| Compound | Case | Theory | Remark | Areal density of contacts from the film's Hf to the electrode's Pt [per nm²] | Shortest length of contacts from the film's Hf to the electrode's Pt [Å] | Mean length of contacts from the film's Hf to the electrode's Pt [Å] |
|---|---|---|---|---|---|---|
| short-circuited Pt(001)/BaTiO₃(001)/Pt(001) capacitor with a tetragonal P4mm film | 17 cation planes thick, ending in TiO2, fcc Pt strained to fit the film, abrupt single-domain model, with Hf in place of all the outermost cations at its top interface, polarized toward the top interface, at the interface that the polarization points toward | r2SCAN+rVV10 | not checked against measurements | 25.4 | 2.93 | 2.93 |